Computed values

[HSE] NaAuO2 (Cmcm): calculated bandgap energy = 2.81 eV